uncovered (0001) face of cobalt, surface Co atom (bonded to 9 Co, and to Cl and Ge of the adsorbate; 0.1 Å above the adsorbate-free surface's top heavy atom; one of 2 alike) beside reacted GeCl4 (split into Ge (on Co) and 4 × Cl (on Co)), θ = 1.19 nm⁻² / r²SCAN on r²SCAN+rVV10 geometries (remark: other products may be lower) / ground-state Bader charge of Co 0.12 e / Bader charge on Co in the core-hole state, including the charge of the hole 0.01 e / ground-state local spin moment of Co 1.81 μ_B / local spin moment of Co in the presence of the core hole 0.47 μ_B / range of initial-state Co 2p3/2 core-level shifts among like atoms (max − min) 0.06 eV